First-principles data

SrS6 (C2/c, #15)
functional: TPSSh
calculated band gap E_g: 2.47 eV

BeAg2SnS4 (I-4, #82), (100) slab, 5.6 Å slab
functional: HISS
calculated band gap E_g: 3.19 eV

monoclinic Ba2BiSbO6, (010) slab, 9.0 Å slab
functional: HSE06
calculated band gap E_g: 1.71 eV

GdCrO4, (110) film, thickness t ≈ 10 Å
functional: HSE06
remark: doubtful
calculated band gap E_g: 0.38 eV

PtCoGe, (010) film, thickness ≈ 9 Å, indices referred to the ordered cell, Ru substituted for the outermost Co
functional: HSE06
calculated band gap E_g: 0.00 eV

Ir8AgPtCu2 (Imm2, #44)
functional: HSE06
calculated band gap E_g: 0.00 eV

ZrAu2Al2, (100) film, thickness t ≈ 8 Å
functional: HSE06
calculated band gap E_g: 0.00 eV

Cu2HgSiS3Se (Cm, #8), (010) slab, 11.6 Å slab
functional: HSE06
calculated band gap E_g: 1.87 eV

Zn2HfSiO6 (R3, #146)
functional: PBEsol
calculated band gap E_g: 3.43 eV

TaAu5 (Amm2, #38), (010) slab, 5.6 Å slab
functional: r2SCAN
calculated band gap E_g: 0.00 eV

Cs2PaF7 (C2/c, #15), (001) slab, 7.0 Å slab
functional: HSE06
calculated band gap E_g: 6.71 eV

MgScGa (P6_3/mmc, #194), (10-10) slab, 12.3 Å slab
functional: HSE12s
calculated band gap E_g: 0.00 eV

Hf2Au3 (P4/nmm, #129), (100) slab, 5.3 Å slab
functional: r²SCAN+SOC
calculated band gap E_g: 0.00 eV

Ti3AgS6 (R-3, #148), (11-20) slab, 11.7 Å slab
functional: r2SCAN
calculated band gap E_g: 0.00 eV

HfTi2C3 (I4/mmm, #139), (100) slab, 9.4 Å slab
functional: HSE06
calculated band gap E_g: 0.00 eV

Ta6Mo2W3Co (Immm, #71)
functional: HSE06
calculated band gap E_g: 0.00 eV